With r2SCAN+rVV10, we obtain for Sc5GeSe5(001) surface in C2/m a work function of 4.35 eV. With hybrid DFT (HSE06), we obtain for Ca4Sb2Te in I-42d a volume of 30.5 Å³/atom. With r2SCAN with the gap of HSE06, with independent particles, we obtain for Sr3Si6O9N4 in P3 a film's extinction coefficient k at 365 nm of 0.00 and a film's refractive index n at 365 nm of 1.76. With phonons alone in PBEsol, at 300 K, we obtain for anti-CdI2-type dititanium oxide a mean free path of electrons at 300 K of 7.2 nm. Calculations on YMgZn4 in P6/mmm with anisotropic Eliashberg theory in r2SCAN yield a superconducting temperature by anisotropic Eliashberg theory in r2SCAN of 1.3 K. Calculations on CuMg2V2O8 in P2_1/c with DFT (r2SCAN) yield a volume of 11.1 Å³/atom. With hybrid DFT (HSE06), we obtain for Nd3NS3 in Pnma (remark: 4f levels left out) a calculated band gap of 1.91 eV. Calculations on cubic double perovskite Sr2AlSbO6 with DFT (r2SCAN) yield a density of 5.94 g/cm³, an energy above competing phases of -28 meV/atom and a cohesive energy of 5.46 eV/atom. With Boltzmann equation in r2SCAN+rVV10, we obtain for chalcopyrite BeSiAs2 a share of the lattice thermal conductivity that is tunnelling between modes in r2SCAN with dispersion forces at 300 K of 0.34 %, a ratio of the best direction's lattice thermal conductivity to the worst's at 300 K by the Boltzmann equation in r2SCAN of 1.02, a lattice thermal conductivity in its worst direction at 300 K by the Boltzmann equation in r2SCAN of 126.89 W/(m K), a mean width of the phonons, as a share of their frequency, in r2SCAN with dispersion forces at 300 K of 0.2 % and a mean lattice thermal conductivity at 300 K by the Boltzmann equation in r2SCAN of 127.73 W/(m K). Calculations on Hf4AlSi(110) surface in I422 with r2SCAN+rVV10 yield a surface energy of 2.66 J/m2. With r2SCAN+rVV10, we obtain for Sc5Te8 in C2/m a magnetic moment of 0.00 μB/atom. Calculations on SrPd in Cmcm with DFT (r2SCAN) yield a product of λ and the phonons' mean square energy in r2SCAN, with any correction for spin-orbit coupling of 13 meV² and a logarithmic mean energy of the phonons that couple of 9.3 meV. Calculations on lithium scandium tetrafluoride in I4_1/a with HSE06 with independent particles, at long wavelengths yield a long-wave birefringence by independent particles on HSE06's bands of 0.005 and a long-wave refractive index by independent particles on HSE06's bands of 1.51. With r2SCAN+U, we obtain for lithium nickel vanadate in P4_122 (temperature: 300) (remark: without scattering by spins) a lattice thermal conductivity in its best direction at 300 K by the Boltzmann equation in r2SCAN+U of 6.27 W/(m K), a mean lattice thermal conductivity with one isotope of each element at 300 K by the Boltzmann equation in r2SCAN+U of 6.15 W/(m K), a lattice thermal conductivity along a at 300 K by the Boltzmann equation in r2SCAN+U of 6.04 W/(m K), a lattice thermal conductivity along b at 300 K by the Boltzmann equation in r2SCAN+U of 6.04 W/(m K) and a lattice thermal conductivity along c at 300 K by the Boltzmann equation in r2SCAN+U of 6.27 W/(m K). Calculations on CuCoMn4S8 in F-43m with DFT (r2SCAN) yield a volume of 17.3 Å³/atom. With DFT (r2SCAN), we obtain for Cu2CdSnSe3S in Cm a free path beyond which half of the heat is carried at 300 K by the Boltzmann equation in r2SCAN of 203.0 nm and a share of the heat-carrying phonons' scattering that is by four-phonon collisions at 300 K by the Boltzmann equation in r2SCAN of 18.3 %. Calculations on LiNbO3-type MgTiO3 in R3c with Boltzmann equation in r2SCAN yield a share of the lattice thermal conductivity that is tunnelling between modes at 300 K by the Boltzmann equation in r2SCAN of 4.13 %, a ratio of the best direction's lattice thermal conductivity to the worst's at 300 K by the Boltzmann equation in r2SCAN of 1.04, a lattice thermal conductivity in r2SCAN at 300 K in the worst direction of 12.2 W/(m K), a mean width of the phonons, as a share of their frequency, at 300 K by the Boltzmann equation in r2SCAN of 1.30 % and a mean lattice thermal conductivity at 300 K by the Boltzmann equation in r2SCAN of 12.56 W/(m K). When MgTiO3 (R-3) is measured, the thermal conductivity is 6.7 W/(m K) (ceramic, 298 K, 1.7% porosity). With DFT (r2SCAN), we obtain for Mg3MnTe4 in Pmm2 (temperature: 300) (remark: without scattering by spins) a lattice thermal conductivity in its best direction at 300 K by the Boltzmann equation in r2SCAN of 12.99 W/(m K), a mean lattice thermal conductivity with one isotope of each element at 300 K by the Boltzmann equation in r2SCAN of 13.15 W/(m K), a lattice thermal conductivity along a at 300 K by the Boltzmann equation in r2SCAN of 12.86 W/(m K), a lattice thermal conductivity along b at 300 K by the Boltzmann equation in r2SCAN of 12.26 W/(m K) and a lattice thermal conductivity along c at 300 K by the Boltzmann equation in r2SCAN of 12.99 W/(m K). With DFT (r2SCAN), we obtain for AlB2-type titanium diboride(11-22) surface in P6/mmm a surface energy of 3.43 J/m2. Calculations on CaV3O8 in C2/m with r2SCAN+U (remark: the crystal is unstable) yield an energy given off in reacting with ice of 0.23 eV per molecule. With DFT (r2SCAN), we obtain for CaLaCoNbO6(10-1) surface in Pc a surface energy of 1.28 J/m2. Calculations on Ga2SiO5 in I41/amd with DFT (r2SCAN) yield a lattice thermal conductivity along a at 300 K by the Boltzmann equation in r2SCAN of 13.43 W/(m K), a lattice thermal conductivity along b at 300 K by the Boltzmann equation in r2SCAN of 13.43 W/(m K), a lattice thermal conductivity along c at 300 K by the Boltzmann equation in r2SCAN of 5.91 W/(m K), a free path beyond which half of the heat is carried at 300 K by the Boltzmann equation in r2SCAN of 20.0 nm, a mean lattice thermal conductivity with one isotope of each element at 300 K by the Boltzmann equation in r2SCAN of 11.00 W/(m K) and a share of the heat-carrying phonons' scattering that is by four-phonon collisions at 300 K by the Boltzmann equation in r2SCAN of 6.7 %. With DFT (r2SCAN), we obtain for Y3GeN2(10-11) surface in P6_3/mmc a surface energy of 1.34 J/m2. With Boltzmann equation in r2SCAN+rVV10, we obtain for Sr2TeBr2 in P-3m1 a share of the lattice thermal conductivity that is tunnelling between modes in r2SCAN with dispersion forces at 300 K of 13.95 %, a ratio of the best direction's lattice thermal conductivity to the worst's at 300 K by the Boltzmann equation in r2SCAN of 1.08, a lattice thermal conductivity in its worst direction at 300 K by the Boltzmann equation in r2SCAN of 1.10 W/(m K), a mean width of the phonons, as a share of their frequency, in r2SCAN with dispersion forces at 300 K of 6.6 % and a mean lattice thermal conductivity at 300 K by the Boltzmann equation in r2SCAN of 1.13 W/(m K). With hybrid DFT (HSE06), we obtain for BaAl2Sb2O7 in R32 a calculated band gap of 4.39 eV. Calculations on CuHgSe2 in P2_1/c with DFT (r2SCAN) yield a bulk modulus of 43 GPa. Calculations on Ba2MnO3 in C2/c with r2SCAN+U (remark: without scattering by spins) yield a lattice thermal conductivity along a at 300 K by the Boltzmann equation in r2SCAN+U of 1.72 W/(m K), a lattice thermal conductivity along b at 300 K by the Boltzmann equation in r2SCAN+U of 1.92 W/(m K), a lattice thermal conductivity along c at 300 K by the Boltzmann equation in r2SCAN+U of 2.15 W/(m K), a lattice thermal conductivity in its best direction at 300 K by the Boltzmann equation in r2SCAN+U of 2.15 W/(m K) and a mean lattice thermal conductivity with one isotope of each element at 300 K by the Boltzmann equation in r2SCAN+U of 1.93 W/(m K). With DFT (r2SCAN), we obtain for Zr3CN2(10-12) surface in P-3m1 a surface energy of 1.64 J/m2. Calculations on HfSnO4 in Cmmm with r2SCAN+rVV10 yield a bulk modulus of 221 GPa. Calculations on Li2BeSiS4 in I-4 with hybrid DFT (HSE06) yield a calculated least direct gap of 4.20 eV. With DFT (r2SCAN), we obtain for Sr5Rh14B10 in Fmmm a spin polarisation of the current, negative for the minority spin of 0.00 %. With r2SCAN, intrinsic part, bands filled at 300 K, we obtain for Ag8Au3 in C2/m a spin Hall conductivity in r2SCAN with the spin along its own flow of 91 ħ/e S/cm and a spin Hall conductivity in r2SCAN of 282 ħ/e S/cm.